1. Ir2Lu (Fd-3m): PBEsol + SOC resistivity at 300 K 130 μΩ cm
2. IrSrP (P213): PBEsol + SOC resistivity at 300 K 52 μΩ cm
3. GaAuHf (P-6m2): PBEsol + SOC resistivity at 300 K 48 μΩ cm
4. Ho2NiAs2 (P63/mmc): r2SCAN resistivity at 300 K 67 μΩ cm
5. V2O(PO4) (I41/amd): PBEsol resistivity at 300 K 300 μΩ cm
6. HfAsS (Immm): PBEsol + SOC resistivity at 300 K 81 μΩ cm
7. Pt3Sn4 (R-3m): PBEsol + SOC resistivity at 300 K 16 μΩ cm
8. EuTl2 (P63/mmc): PBEsol resistivity at 300 K 55 μΩ cm
9. InPdCa (Pnma): r2SCAN resistivity at 300 K 19 μΩ cm
10. Ga9Ru5La2 (I4/mmm): r2SCAN resistivity at 300 K 48 μΩ cm
11. ZrSc4N5 (Immm): r2SCAN resistivity at 300 K 16 μΩ cm
12. Nb4NiP (P4/mcc): r2SCAN resistivity at 300 K 72 μΩ cm
13. Pb (Fm-3m): PBEsol + SOC resistivity at 300 K 22 μΩ cm [measured: resistivity 20.8 μΩ cm (293 K)]
14. NbPd6Zn (P4/mmm): r2SCAN resistivity at 300 K 18 μΩ cm
15. BaZnGa6 (P4/mmm): r2SCAN resistivity at 300 K 20 μΩ cm
16. Pd5Y3 (Cmcm): r2SCAN resistivity at 300 K 22 μΩ cm
17. Pt3Ni4 (Immm): PBEsol resistivity at 300 K 4 μΩ cm